Calculated properties

When Ti-doped m-Hf0.5Zr0.5O2 (P21/c), 6.25 cat% Ti (clamped to the polar phase's (001) plane at 0% biaxial strain, in its own lowest orientation, one quasi-random Hf15Zr15Ti2O64 cell) is calculated with LDA (remark: not checked against measurements), the smallest of the three pseudocubic lattice parameters is 4.976 angstrom, the intermediate-length cell edge in the pseudocubic setting is 5.185 angstrom and the long-axis lattice parameter of the pseudocubic cell is 5.203 angstrom. When Ni-substituted m-phase ZrO2 (P21/c) with a Ni cation fraction of 9.38% and a compensating O-vacancy fraction of 4.69% (stress-free, one quasi-random Zr29Ni3O61 cell) is calculated with r²SCAN+rVV10 (remark: not checked against measurements), the smallest of the three pseudocubic lattice parameters is 5.142 angstrom, the intermediate-length cell edge in the pseudocubic setting is 5.173 angstrom and the long-axis lattice parameter of the pseudocubic cell is 5.306 angstrom. We ran LDA on antipolar Pbca Hf0.5Zr0.5O2 co-doped with 3.12% La and 3.12% Y on the cation sublattice and charge-compensated by 1.56% vacancies on the O sublattice (stress-free, one quasi-random Hf15Zr15LaYO63 cell) (remark: not checked against measurements) and found that its smallest of the three pseudocubic lattice parameters is 4.984 angstrom, its intermediate-length cell edge in the pseudocubic setting is 5.049 angstrom and its long-axis lattice parameter of the pseudocubic cell is 5.212 angstrom. We ran r²SCAN+rVV10 on non-polar orthorhombic (Pbcn) HfO2 with Ce on 12.5% of the cation sites, with the dopants filling adjacent cation planes in turn, normal to the polar phase's b axis (stress-free, Hf28Ce4O64 cell) and found that its smallest of the three pseudocubic lattice parameters is 4.992 angstrom, its intermediate-length cell edge in the pseudocubic setting is 5.228 angstrom and its long-axis lattice parameter of the pseudocubic cell is 5.670 angstrom. We ran r²SCAN+rVV10 on undoped tetragonal HfO2 (P42/nmc) with charge-uncompensated vacancies on 3.12% of O sites (clamped to the polar phase's (111) plane at 0% biaxial strain, in its own lowest orientation, Hf32O62 cell) (remark: not checked against measurements) and found that its smallest of the three pseudocubic lattice parameters is 5.051 angstrom, its intermediate-length cell edge in the pseudocubic setting is 5.051 angstrom and its long-axis lattice parameter of the pseudocubic cell is 5.169 angstrom. We ran r²SCAN on antipolar orthorhombic (Pbca) ZrO2 with Ce on 12.5% of the cation sites, with the dopants clustered on neighbouring sites (stress-free, Zr28Ce4O64 cell) and found that its smallest of the three pseudocubic lattice parameters is 5.102 angstrom, its intermediate-length cell edge in the pseudocubic setting is 5.151 angstrom and its long-axis lattice parameter of the pseudocubic cell is 5.303 angstrom. We ran GGA-PBEsol on indium-doped tetragonal HfO2 (space group P42/nmc) with In on 6.25% of its cation sites and compensating vacancies on 1.56% of its O sites (clamped to the polar phase's (111) plane at 0% biaxial strain, in its own lowest orientation, one quasi-random Hf30In2O63 cell) (remark: not checked against measurements; the tetragonal cell is distorted, and is tetragonal only on average) and found that its smallest of the three pseudocubic lattice parameters is 5.052 angstrom, its intermediate-length cell edge in the pseudocubic setting is 5.073 angstrom and its long-axis lattice parameter of the pseudocubic cell is 5.180 angstrom. When tetragonal (P42/nmc) ZrO2 with Ti on 12.5% of the cation sites (clamped to the polar phase's (001) plane at +2% biaxial strain, in its own lowest orientation, one quasi-random Zr28Ti4O64 cell) is calculated with r²SCAN+rVV10 (remark: not checked against measurements; the tetragonal cell is distorted, and is tetragonal only on average), the smallest of the three pseudocubic lattice parameters is 5.026 angstrom, the intermediate-length cell edge in the pseudocubic setting is 5.117 angstrom and the long-axis lattice parameter of the pseudocubic cell is 5.365 angstrom. We ran r²SCAN+rVV10 on P21/c HfO2 (clamped to the polar phase's (111) plane at -1% biaxial strain, in its own lowest orientation) (remark: not checked against measurements; the monoclinic phase is strongly distorted) and found that its smallest of the three pseudocubic lattice parameters is 5.033 angstrom, its intermediate-length cell edge in the pseudocubic setting is 5.151 angstrom and its long-axis lattice parameter of the pseudocubic cell is 5.363 angstrom. We ran r²SCAN on monoclinic (P21/c) ZrO2 with Sn on 6.25% of the cation sites (stress-free, one quasi-random Zr30Sn2O64 cell) (remark: not checked against measurements) and found that its smallest of the three pseudocubic lattice parameters is 5.153 angstrom, its intermediate-length cell edge in the pseudocubic setting is 5.209 angstrom and its long-axis lattice parameter of the pseudocubic cell is 5.344 angstrom. When the monoclinic P21/c phase of ZrO2 with 6.25 cat.% Y, a compensating O-vacancy site fraction of 1.56% and an uncompensated one of 3.12% (stress-free, one quasi-random Zr30Y2O61 cell) is calculated with GGA-PBEsol (remark: not checked against measurements), the smallest of the three pseudocubic lattice parameters is 5.160 angstrom, the intermediate-length cell edge in the pseudocubic setting is 5.207 angstrom and the long-axis lattice parameter of the pseudocubic cell is 5.308 angstrom. When polar orthorhombic Hf0.5Zr0.5O2 (space group Pca2₁) (clamped to the polar phase's (111) plane at -1% biaxial strain, in its own lowest orientation, one quasi-random Hf16Zr16O64 cell) is calculated with LDA (remark: not checked against measurements), the smallest of the three pseudocubic lattice parameters is 4.980 angstrom, the intermediate-length cell edge in the pseudocubic setting is 4.998 angstrom and the long-axis lattice parameter of the pseudocubic cell is 5.173 angstrom. When Pbcn-phase Hf0.5Zr0.5O2 with Sb substituting 6.25% of the cations, compensated by O vacancies at 1.56% of O sites (stress-free, one quasi-random Hf15Zr15Sb2O63 cell) is calculated with GGA-PBEsol (remark: not checked against measurements), the smallest of the three pseudocubic lattice parameters is 4.970 angstrom, the intermediate-length cell edge in the pseudocubic setting is 5.212 angstrom and the long-axis lattice parameter of the pseudocubic cell is 5.679 angstrom. When the polar Pca2₁ phase of HfO2 with 6.25 cat.% Al and compensating vacancies on 1.56% of O sites (clamped to the polar phase's (111) plane at +2% biaxial strain, in its own lowest orientation, one quasi-random Hf30Al2O63 cell) is calculated with r²SCAN+rVV10 (remark: not checked against measurements), the smallest of the three pseudocubic lattice parameters is 5.043 angstrom, the intermediate-length cell edge in the pseudocubic setting is 5.051 angstrom and the long-axis lattice parameter of the pseudocubic cell is 5.256 angstrom. We ran GGA-PBEsol on tetragonal (P42/nmc) Hf0.5Zr0.5O2 with Ca on 6.25% of the cation sites and compensating vacancies on 3.12% of the O sites (stress-free, one quasi-random Hf15Zr15Ca2O62 cell) (remark: not checked against measurements; the tetragonal cell is distorted, and is tetragonal only on average) and found that its smallest of the three pseudocubic lattice parameters is 5.094 angstrom, its intermediate-length cell edge in the pseudocubic setting is 5.098 angstrom and its long-axis lattice parameter of the pseudocubic cell is 5.139 angstrom. When Al-substituted m-phase Hf0.5Zr0.5O2 (P21/c) with an Al cation fraction of 6.25% and a compensating O-vacancy fraction of 1.56% (stress-free, one quasi-random Hf15Zr15Al2O63 cell) is calculated with LDA (remark: not checked against measurements), the smallest of the three pseudocubic lattice parameters is 5.064 angstrom, the intermediate-length cell edge in the pseudocubic setting is 5.121 angstrom and the long-axis lattice parameter of the pseudocubic cell is 5.227 angstrom. We ran r²SCAN+rVV10 on tin-doped HfO2, antipolar orthorhombic phase (Pbca), dopant concentration 3.12% of cation sites (stress-free, one quasi-random Hf31SnO64 cell) (remark: not checked against measurements) and found that its smallest of the three pseudocubic lattice parameters is 4.991 angstrom, its intermediate-length cell edge in the pseudocubic setting is 5.048 angstrom and its long-axis lattice parameter of the pseudocubic cell is 5.218 angstrom. We ran r²SCAN+rVV10 on antipolar orthorhombic Pbca HfO2 with a calcium cation fraction of 3.12% and a compensating oxygen-vacancy concentration of 1.56% of O sites (clamped to the polar phase's (001) plane at +3% biaxial strain, in its own lowest orientation, one quasi-random Hf31CaO63 cell) (remark: not checked against measurements) and found that its smallest of the three pseudocubic lattice parameters is 4.887 angstrom, its intermediate-length cell edge in the pseudocubic setting is 5.172 angstrom and its long-axis lattice parameter of the pseudocubic cell is 5.392 angstrom. We ran r²SCAN+rVV10 on the polar Pca2₁ phase of Hf0.5Zr0.5O2 with 3.12 cat.% Mg and compensating vacancies on 1.56% of O sites (clamped to the polar phase's (111) plane at 0% biaxial strain, in its own lowest orientation, one quasi-random Zr16Hf15MgO63 cell) (remark: not checked against measurements) and found that its smallest of the three pseudocubic lattice parameters is 5.046 angstrom, its intermediate-length cell edge in the pseudocubic setting is 5.072 angstrom and its long-axis lattice parameter of the pseudocubic cell is 5.242 angstrom. We ran LDA on antipolar orthorhombic Pbca Hf0.5Zr0.5O2 with a gadolinium cation fraction of 6.25% and a compensating oxygen-vacancy concentration of 1.56% of O sites (clamped to the polar phase's (001) plane at 0% biaxial strain, in its own lowest orientation, one quasi-random Hf15Zr15Gd2O63 cell) (remark: not checked against measurements) and found that its smallest of the three pseudocubic lattice parameters is 5.015 angstrom, its intermediate-length cell edge in the pseudocubic setting is 5.035 angstrom and its long-axis lattice parameter of the pseudocubic cell is 5.213 angstrom. We ran LDA on antipolar Pbca ZrO2 co-doped with 6.25% Gd and 6.25% Ga on the cation sublattice and charge-compensated by 3.12% vacancies on the O sublattice (stress-free, one quasi-random Zr28Gd2Ga2O62 cell) (remark: not checked against measurements) and found that its smallest of the three pseudocubic lattice parameters is 5.022 angstrom, its intermediate-length cell edge in the pseudocubic setting is 5.064 angstrom and its long-axis lattice parameter of the pseudocubic cell is 5.161 angstrom. We ran r²SCAN+rVV10 on tetragonal (P42/nmc) Hf0.5Zr0.5O2 with W on 6.25% of the cation sites and compensating vacancies on 3.12% of the cation sites (stress-free, one quasi-random Zr15Hf14W2O64 cell) (remark: not checked against measurements; the tetragonal cell is distorted, and is tetragonal only on average) and found that its smallest of the three pseudocubic lattice parameters is 5.069 angstrom, its intermediate-length cell edge in the pseudocubic setting is 5.078 angstrom and its long-axis lattice parameter of the pseudocubic cell is 5.216 angstrom. When lanthanum- and fluorine-doped tetragonal ZrO2 (space group P42/nmc) with La on 3.12% of the cation sites and F on 1.56% of the anion sites (stress-free, one quasi-random Zr31LaO63F cell) is calculated with LDA (remark: not checked against measurements), the smallest of the three pseudocubic lattice parameters is 5.052 angstrom, the intermediate-length cell edge in the pseudocubic setting is 5.053 angstrom and the long-axis lattice parameter of the pseudocubic cell is 5.130 angstrom. We ran GGA-PBEsol on non-polar orthorhombic (Pbcn) HfO2 with uncompensated vacancies on 6.25% of the O sites (stress-free, Hf32O60 cell) (remark: not checked against measurements) and found that its smallest of the three pseudocubic lattice parameters is 4.942 angstrom, its intermediate-length cell edge in the pseudocubic setting is 5.149 angstrom and its long-axis lattice parameter of the pseudocubic cell is 5.613 angstrom. We ran r²SCAN+rVV10 on non-polar orthorhombic (Pbcn) HfO2 with Al on 6.25% of the cation sites, Ti on 3.12% of the cation sites and compensating vacancies on 1.56% of the O sites (stress-free, one quasi-random Hf29Al2TiO63 cell) (remark: not checked against measurements) and found that its smallest of the three pseudocubic lattice parameters is 4.884 angstrom, its intermediate-length cell edge in the pseudocubic setting is 5.158 angstrom and its long-axis lattice parameter of the pseudocubic cell is 5.645 angstrom. We ran GGA-PBEsol on monoclinic (P21/c) ZrO2 with N on 1.56% of the anion sites and F on 1.56% of the anion sites (stress-free, Zr32O62NF cell) (remark: not checked against measurements) and found that its smallest of the three pseudocubic lattice parameters is 5.138 angstrom, its intermediate-length cell edge in the pseudocubic setting is 5.208 angstrom and its long-axis lattice parameter of the pseudocubic cell is 5.304 angstrom. We ran GGA-PBEsol on gadolinium-doped tetragonal Hf0.5Zr0.5O2 (space group P42/nmc) with Gd on 12.5% of its cation sites and compensating vacancies on 3.12% of its O sites (clamped to the polar phase's (001) plane at 0% biaxial strain, in its own lowest orientation, one quasi-random Hf14Zr14Gd4O62 cell) (remark: not checked against measurements; the tetragonal cell is distorted, and is tetragonal only on average) and found that its smallest of the three pseudocubic lattice parameters is 5.080 angstrom, its intermediate-length cell edge in the pseudocubic setting is 5.094 angstrom and its long-axis lattice parameter of the pseudocubic cell is 5.257 angstrom. When Te-doped m-Hf0.5Zr0.5O2 (P21/c), 6.25 cat% Te (stress-free, one quasi-random Hf15Zr15Te2O64 cell) is calculated with LDA (remark: not checked against measurements), the smallest of the three pseudocubic lattice parameters is 5.090 angstrom, the intermediate-length cell edge in the pseudocubic setting is 5.163 angstrom and the long-axis lattice parameter of the pseudocubic cell is 5.264 angstrom. We ran r²SCAN on Ba-substituted m-phase ZrO2 (P21/c) with a Ba cation fraction of 6.25% and a compensating O-vacancy fraction of 3.12% (clamped to the polar phase's (001) plane at +2% biaxial strain, in its own lowest orientation, one quasi-random Zr30Ba2O62 cell) (remark: not checked against measurements) and found that its smallest of the three pseudocubic lattice parameters is 5.173 angstrom, its intermediate-length cell edge in the pseudocubic setting is 5.188 angstrom and its long-axis lattice parameter of the pseudocubic cell is 5.438 angstrom. When monoclinic P21/c Hf0.25Zr0.75O2 with uncompensated V_O on 1.56% of the O sites (stress-free, one quasi-random Zr24Hf8O63 cell) is calculated with LDA (remark: not checked against measurements), the smallest of the three pseudocubic lattice parameters is 5.073 angstrom, the intermediate-length cell edge in the pseudocubic setting is 5.176 angstrom and the long-axis lattice parameter of the pseudocubic cell is 5.220 angstrom. We ran GGA-PBEsol on monoclinic (P21/c) HfO2 with Mg on 3.12% of the cation sites and compensating vacancies on 1.56% of the O sites (clamped to the polar phase's (111) plane at +2% biaxial strain, in its own lowest orientation, one quasi-random Hf31MgO63 cell) (remark: not checked against measurements) and found that its smallest of the three pseudocubic lattice parameters is 4.934 angstrom, its intermediate-length cell edge in the pseudocubic setting is 5.092 angstrom and its long-axis lattice parameter of the pseudocubic cell is 5.299 angstrom. When monoclinic P21/c ZrO2 with uncompensated V_O on 3.12% of the O sites (clamped to the polar phase's (111) plane at 0% biaxial strain, in its own lowest orientation, Zr32O62 cell) is calculated with r²SCAN (remark: not checked against measurements; the monoclinic phase is strongly distorted), the smallest of the three pseudocubic lattice parameters is 5.105 angstrom, the intermediate-length cell edge in the pseudocubic setting is 5.204 angstrom and the long-axis lattice parameter of the pseudocubic cell is 5.405 angstrom.